Computed values

Calculations on the initial uptake of tetrakis(dimethylamido)hafnium after the inhibitor 1,2,4-triazole (100 Pa; a layer with a one-molecule gap in each cell wherever it stays) on W(110) (bare) against a-Si3N4 terminated by NH2 at 4.3 per nm² and NH at 4.3 per nm² (gas-phase precursor at a pressure of 10 Pa) with transition-state theory on rev-vdW-DF2//r²SCAN+rVV10 (no better than guessing on published processes) (remark: this method missed its lab check on sticking probabilities; first steps on ideal surfaces, not a film's selectivity; one patch of a glass that a learned potential made; the slab has a lower form; this approach missed its lab check on selectivity; uptake on W(110) may be too high) yield a log10 of the uptake rate on W(110) over that on Si3N4 (150 °C) of 3.3, a log10 of the uptake rate on W(110) over that on Si3N4 (250 °C) of 2.9 and a log10 of the uptake rate on W(110) over that on Si3N4 (350 °C) of 2.5.